DFT (r2SCAN) run on Sc8C3Se3O [R-3m, no. 166], neutral N_i center, 30-site supercell finished: largest shift of a host atom = 0.295 Å
B3PW91 run on In2GaAs3 [P21, no. 4] finished: calculated widest gap near the Fermi level = 0.868 eV, calculated gap between filled and empty levels = 0.868 eV
DFT (PBEsol) run on AuCuSn3 [P-1, no. 2], (100)-oriented surface, 7.7-Å-thick slab finished: mean distance to the nearest neighbour = 2.628 Å, distance between the film's outermost nuclei = 6.794 Å, shortest distance between two atoms = 2.504 Å
DFT (r2SCAN) run on Hf2ZrO [Pnna, no. 52], (110)-oriented surface, 9.4-Å-thick slab finished: density of states within about 0.2 eV of the Fermi level = 0.777 states/eV per atom